| Formula | Case | Theory | Remark | Zn 2p core-level binding energy shift relative to the Zn average in the defect-free film [eV] |
|---|---|---|---|---|
| amorphous In-Ga-Zn oxide (In:Ga:Zn = 3:2:1) | Zn atom (neighbours O at 1.83, 1.91 and 2.05 Å; nearest metal Ga at 3.13 Å; 2.4 Å from the defect) at an O vacancy (charge +2; the missing O was bonded to 2 In, 1 Ga and 1 Zn; nearest metals In at 2.3 Å, In at 2.3 Å, Ga at 2.3 Å, Zn at 2.4 Å and Ga at 3.6 Å) | LAK ΔSCF on r²SCAN geometries | not checked against measurements; a learned potential made the glass; includes a lasting rearrangement of the glass; without the cell's charged background, about 0.2 eV higher per unit of positive charge | 1.38 |